First-principles data

Q: What does DFT (LDA) give for wurtzite Zn$_{0.67}$Mg$_{0.33}$O doped with Ce (2.08% of cation sites), charge-compensated by cation vacancies (2.08% of cation sites) (stress-free, one quasi-random Zn30Mg16CeO48 cell, single domain) (remark: not checked against measurements)?
A: The stiffness tensor element c$_{11}$ is 189 GPa, the stiffness tensor element c$_{12}$ is 111 GPa, the stiffness tensor element c$_{13}$ is 99 GPa, the stiffness tensor element c$_{33}$ is 193 GPa and the stiffness tensor element c$_{44}$ is 37 GPa.

Task: estimate the r2SCAN+rVV10 result for ferroelectric orthorhombic (Pca2_1) HfO$_{2}$ with 3.12% uncompensated oxygen vacancies (per O site) ((111) film at -2% biaxial strain, Hf32O62 cell, single domain, axis 1 the long one and 3 along the polarization as counted from fluorite) (remark: not checked against measurements).
Answer: stiffness tensor element c$_{11}$ 450 GPa, stiffness tensor element c$_{22}$ 417 GPa, stiffness tensor element c$_{33}$ 371 GPa, stiffness tensor element c$_{23}$ 137 GPa, stiffness tensor element c$_{13}$ 139 GPa and stiffness tensor element c$_{12}$ 188 GPa

Q: What does DFT (r2SCAN) give for Zn-substituted wurtzite GaN, 18.8% on cation sites, with 6.25% of N sites vacant to compensate (stress-free, one quasi-random Ga39Zn9N45 cell, single domain) (remark: not checked against measurements)?
A: The stiffness tensor element c$_{11}$ is 288 GPa, the stiffness tensor element c$_{12}$ is 113 GPa, the stiffness tensor element c$_{13}$ is 88 GPa, the stiffness tensor element c$_{33}$ is 312 GPa and the stiffness tensor element c$_{44}$ is 74 GPa.

Q: What does DFT (LDA) give for wurtzite Al0.75Sc0.25N with Ga on 16.7% of the cation sites ((0001) film at -3% biaxial strain, one quasi-random Al28Sc12Ga8N48 cell, single domain) (remark: not checked against measurements)?
A: The stiffness tensor element c$_{11}$ is 351 GPa, the stiffness tensor element c$_{12}$ is 178 GPa, the stiffness tensor element c$_{13}$ is 141 GPa, the stiffness tensor element c$_{33}$ is 330 GPa and the stiffness tensor element c$_{44}$ is 76 GPa.

Q: What does DFT (LDA) give for (Zn, Sn)-codoped w-GaN with Zn on 8.33% and Sn on 8.33% of cation sites (stress-free, one quasi-random Ga40Zn4Sn4N48 cell, single domain) (remark: not checked against measurements)?
A: The stiffness tensor element c$_{11}$ is 342 GPa, the stiffness tensor element c$_{12}$ is 135 GPa, the stiffness tensor element c$_{13}$ is 101 GPa, the stiffness tensor element c$_{33}$ is 372 GPa and the stiffness tensor element c$_{44}$ is 87 GPa.

Q: What does r2SCAN+rVV10 give for polar orthorhombic Hf$_{0.5}$Zr$_{0.5}$O$_{2}$ (space group Pca2_1) with 6.25% of the cations replaced by Y and 6.25% by Ta (stress-free, one quasi-random Hf14Zr14Y2Ta2O64 cell, single domain, axis 1 the long one and 3 along the polarization as counted from fluorite) (remark: not checked against measurements)?
A: The stiffness tensor element c$_{11}$ is 380 GPa, the stiffness tensor element c$_{22}$ is 396 GPa, the stiffness tensor element c$_{33}$ is 381 GPa, the stiffness tensor element c$_{23}$ is 129 GPa, the stiffness tensor element c$_{13}$ is 113 GPa and the stiffness tensor element c$_{12}$ is 149 GPa.

Q: What does DFT (r2SCAN) give for wurtzite GaN with Sc on 20.8% of the cation sites (stress-free, one quasi-random Ga38Sc10N48 cell, single domain) (remark: not checked against measurements)?
A: The stiffness tensor element c$_{11}$ is 308 GPa, the stiffness tensor element c$_{12}$ is 136 GPa, the stiffness tensor element c$_{13}$ is 114 GPa, the stiffness tensor element c$_{33}$ is 292 GPa and the stiffness tensor element c$_{44}$ is 82 GPa.

Q: What does DFT (r2SCAN) give for polar orthorhombic (Pca21) HfO2 with Zr on 75% of the cation sites, with the dopants filling adjacent cation planes in turn, normal to the polar phase's b axis (stress-free, Zr24Hf8O64 cell, single domain, axis 1 the long one and 3 along the polarization as counted from fluorite) (remark: not checked against measurements)?
A: The stiffness tensor element c$_{11}$ is 365 GPa, the stiffness tensor element c$_{22}$ is 396 GPa, the stiffness tensor element c$_{33}$ is 388 GPa, the stiffness tensor element c$_{23}$ is 128 GPa, the stiffness tensor element c$_{13}$ is 106 GPa and the stiffness tensor element c$_{12}$ is 140 GPa.

Q: What does DFT (LDA) give for wurtzite AlN with La on 4.17% of the cation sites (stress-free, one quasi-random Al46La2N48 cell, single domain) (remark: not checked against measurements)?
A: The stiffness tensor element c$_{11}$ is 359 GPa, the stiffness tensor element c$_{12}$ is 141 GPa, the stiffness tensor element c$_{13}$ is 113 GPa, the stiffness tensor element c$_{33}$ is 346 GPa and the stiffness tensor element c$_{44}$ is 102 GPa.

Q: What does DFT (r2SCAN) give for wurtzite Al$_{0.67}$Sc$_{0.33}$N in which Ca replaces 4.17% of the cations and O replaces 4.17% of the anions (stress-free, one quasi-random Al30Sc16Ca2N46O2 cell, single domain) (remark: not checked against measurements)?
A: The stiffness tensor element c$_{11}$ is 295 GPa, the stiffness tensor element c$_{12}$ is 150 GPa, the stiffness tensor element c$_{13}$ is 129 GPa, the stiffness tensor element c$_{33}$ is 186 GPa and the stiffness tensor element c$_{44}$ is 102 GPa.

Q: What does DFT (r2SCAN) give for wz-Al$_{0.67}$Sc$_{0.33}$N with a cation-site Y concentration of 8.33% (stress-free, one quasi-random Al28Sc16Y4N48 cell, single domain) (remark: not checked against measurements)?
A: The stiffness tensor element c$_{11}$ is 277 GPa, the stiffness tensor element c$_{12}$ is 145 GPa, the stiffness tensor element c$_{13}$ is 129 GPa, the stiffness tensor element c$_{33}$ is 197 GPa and the stiffness tensor element c$_{44}$ is 95 GPa.

Task: estimate the hybrid DFT (HSE06) result for (Mg, Zr)-codoped w-AlN with Mg on 8.33% and Zr on 8.33% of cation sites (stress-free, one quasi-random Al40Mg4Zr4N48 cell, single domain) (remark: not checked against measurements).
Answer: stiffness tensor element c$_{11}$ 354 GPa, stiffness tensor element c$_{12}$ 142 GPa, stiffness tensor element c$_{13}$ 117 GPa, stiffness tensor element c$_{33}$ 300 GPa and stiffness tensor element c$_{44}$ 109 GPa